Simulation summary

DFT (r2SCAN) run on Al5N2P2As [R3m], uniaxial strain ε = -2% along [1-100] finished: DOS near EF (about ±0.2 eV) = 0.031 states/eV per atom, E_strained − E_unstrained = 2.747 meV per atom, tension-positive uniaxial stress = -2.742 GPa
DFT (r2SCAN) run on Mo10AlSn [C2/m] finished: atomic volume = 15.9 A^3/atom
GLLB-SC run on Sr3S2Se [P-3m1] finished: electron effective mass m* = 0.44 m₀
DFT-LDA run on HfAuIn [P4/nmm] finished: DOS near EF (about ±0.2 eV) = 0.381 states/eV per atom